Computed values

Crystal, Case, Method, Remark, E_des of the etch product [eV]
fluorinated (-111)-oriented slab of monoclinic ZrO2 with 18.0 × 10¹⁴ fluorine atoms per cm², "reaction Zr(OCH3)4* → Zr vacancy + Zr(OCH3)4(g) at a top Zr atom (originally bonded to 6 F; already out on the surface, 6.4 Å from its lattice site), rebuilt surface geometry, in-plane cell area 1.33 nm²", RPBE//r2SCAN+rVV10, "not checked against measurements; includes a rearrangement of the surface; the surface has many rebuilt forms, and lower ones may exist; the surface is metastable, as it has a lower form", 0.21
LaCl3(10-10) slab, "reaction La(OiPr)3* → La vacancy + La(OiPr)3(g) at a top La atom (originally bonded to 8 Cl), 1.96 nm² supercell", rev-vdW-DF2//r2SCAN+rVV10, not checked against measurements, 4.61
a-ZrF4, "reaction Zr(TMEDA)* + 4 F* → Zr vacancy + ZrF4(TMEDA)(g) (TMEDA = tetramethylethylenediamine) at a top Zr atom (originally bonded to 6 F), 1.39 nm² supercell", rev-vdW-DF2//r2SCAN+rVV10, not checked against measurements; one site of one small amorphous model, 2.77
"α-AlF3(01-12), 5c site", "reaction Al(OH)3* → Al vacancy + Al(OH)3(g) at a top Al atom (originally bonded to 5 F), 1.92 nm² supercell", HSE06-D3(BJ)//r2SCAN+rVV10, not checked against measurements, 5.95
clean α-Al2O3(0001), "reaction AlCl3(TMEDA)* + 3 H* (on O) → Al vacancy holding 3 H + AlCl3(TMEDA)(g) (TMEDA = tetramethylethylenediamine) at a top Al atom (originally bonded to 3 O), 1.37 nm² supercell", RPBE//r2SCAN+rVV10, not checked against measurements; a state may be metastable, 1.49